Computed values

1. polar orthorhombic (Pca21) HfO2 with 12.5% Ce on the cation sites, the dopants filling adjacent cation planes in turn, normal to the b axis, zero stress, Hf28Ce4O64 supercell, homogeneous switching via Pbcm with O atoms crossing the cation planes: r2SCAN+rVV10 volume per cation site (at the transition state) 33.29 Å³, calculated band gap (at the transition state) 2.17 eV
2. rock-salt AlN doped with 4.17 at.% In (cation basis), stress-free, Al46In2N48 SQS supercell, one configuration: r2SCAN+rVV10 volume per cation site 16.82 Å³
3. ZrO2:Sc (Pca2₁, 6.25% cation-site substitution, 1.56% of O sites vacant for charge balance), -1% biaxially strained (001) film, disorder represented by a single Zr30Sc2O63 SQS, concerted polarization flip via Pbcm as the oxygens pass between cations from one side of their plane to the other: r2SCAN+rVV10 volume per cation site (at the transition state) 32.93 Å³, calculated band gap (at the transition state) 3.66 eV
4. wurtzite Al0.75Sc0.25N doped with 16.7% Ga on the cation sites, (0001) film, in-plane biaxial strain -3%, a single quasi-random Al28Sc12Ga8N48 configuration, best (lowest) unconstrained path found for reversing P in 48 f.u.: r2SCAN+rVV10 volume per cation site (at the transition state) 22.30 Å³, c/a ratio (at the transition state) 1.678, calculated band gap (at the transition state) 3.61 eV
5. ZrO2:Ca (Pca2₁, 9.38% cation-site substitution, 4.69% of O sites vacant for charge balance), stress-free, Zr29Ca3O61 SQS supercell, one configuration: r2SCAN+rVV10 (remark: the polar phase is strongly distorted) volume per cation site 34.26 Å³, mean polar displacement of the anions from their fluorite sites 0.204 Å
6. HfO2:In (Pca2₁, 6.25% cation-site substitution, 1.56% of O sites vacant for charge balance), (111) film, -2% biaxial strain, one Hf30In2O63 SQS: r2SCAN+rVV10 volume per cation site 32.58 Å³, mean polar displacement of the anions from their fluorite sites 0.276 Å, mean in-plane stress (positive if tensile) -8.2 GPa
7. polar orthorhombic (Pca2_1) HfO2, Al on 3.12% of cation sites, Sc on 3.12% of cation sites, compensating O vacancies on 1.56% of O sites, zero stress, single Hf30AlScO63 SQS, homogeneous polarization switching via Pbcm, O ions crossing the cation planes: r2SCAN+rVV10 volume per cation site (at the transition state) 32.13 Å³, calculated band gap (at the transition state) 3.82 eV
8. nonpolar layered hexagonal AlN with its layers held flat and calcium substituting for 4.17% of the cations and oxygen for 4.17% of the anions, stress-free, Al46Ca2N46O2 SQS supercell, one configuration: r2SCAN+rVV10 volume per cation site 19.87 Å³, c/a ratio 1.267
9. polar orthorhombic (Pca21) ZrO2 with Ca on 3.12% of the cation sites and compensating vacancies on 1.56% of the O sites, clamped to the polar phase's (001) plane at +1% biaxial strain, in its own lowest orientation, one quasi-random Zr31CaO63 cell: r2SCAN+rVV10 volume per cation site 34.34 Å³, mean in-plane stress (positive if tensile) 2.2 GPa
10. AlN with 18.8% cation-site Zr doping compensated by 6.25% cation-site vacancies in the layered-hexagonal (h-BN-type) phase, layers held planar, stress-free, Al36Zr9N48 SQS supercell, one configuration: r2SCAN+rVV10 volume per cation site 21.31 Å³, c/a ratio 1.271
11. tetragonal (P42/nmc) phase of HfO2 doped with Al on 18.8% of cation sites, with 4.69% of the O sites vacant for charge compensation, stress-free, Hf26Al6O61 SQS supercell, one configuration: r2SCAN+rVV10 (remark: the tetragonal cell is distorted, and is tetragonal only on average) volume per cation site 32.20 Å³
12. wurtzite-type AlN, (0001) epitaxial film, in-plane biaxial strain 0%: r2SCAN+rVV10 volume per cation site 20.74 Å³, c/a ratio 1.602, mean internal parameter u 0.3817, mean in-plane stress (positive if tensile) -0.1 GPa
13. ZrO2:Al (Pca2₁, 6.25% cation-site substitution, 1.56% of O sites vacant for charge balance), 0% biaxially strained (111) film, disorder represented by a single Zr30Al2O63 SQS, concerted polarization flip via Pbcm as the oxygens pass between cations from one side of their plane to the other: r2SCAN+rVV10 volume per cation site (at the transition state) 33.01 Å³, calculated band gap (at the transition state) 3.76 eV
14. orthorhombic antipolar Hf0.5Zr0.5O2 (space group No. 61, Pbca) containing zinc on 6.25% of its cation sites and charge-balancing oxygen vacancies on 3.12% of its O sites, stress-free, Hf15Zr15Zn2O62 SQS supercell, one configuration: r2SCAN+rVV10 volume per cation site 33.23 Å³
15. polar orthorhombic (Pca21) HfO2 with Mg on 3.12% of the cation sites and compensating vacancies on 1.56% of the O sites, (001) film at -1% biaxial strain, one quasi-random Hf31MgO63 cell, lowest unconstrained path found for polarization reversal in 32 formula units: r2SCAN+rVV10 volume per cation site (at the transition state) 32.72 Å³, calculated band gap (at the transition state) 4.47 eV
16. Zn/Si co-substituted wurtzite GaN with cation-site fractions of 16.7% Zn and 16.7% Si, 0 GPa, one Ga32Zn8Si8N48 quasirandom supercell, spatially uniform +P to −P switching through P6_3/mmc: r2SCAN+rVV10 volume per cation site (at the transition state) 21.54 Å³, c/a ratio (at the transition state) 1.416, calculated band gap (at the transition state) 1.60 eV